Calculated properties

compound & method & remark & spacing [Å] \\
\hline
yttrium orthosilicate (001) with a tin (100) overlayer & r²SCAN+rVV10 & - & 2.40 \\
Pb-terminated lead titanate (100) with a palladium (111) overlayer & r²SCAN+rVV10 & - & 2.40 \\
iridium oxide (100) with a scandium (0001) overlayer & r²SCAN+rVV10 & the interface didn't stay intact & -3.10 \\
Ta(110) on TiSi(210) (FeB structure) & r²SCAN+rVV10 & - & 1.95 \\
gallium nitride (10−10) with an iron (110) overlayer & r²SCAN+rVV10 & - & 1.84 \\
niobium pentoxide (110) with a chromium (110) overlayer & r²SCAN+rVV10 & - & 1.03 \\
hafnium silicate (101) with a cadmium (0001) overlayer & r²SCAN+rVV10 & - & 2.50 \\
ceria (111) with a niobium (110) overlayer & r²SCAN+rVV10 & - & 1.40 \\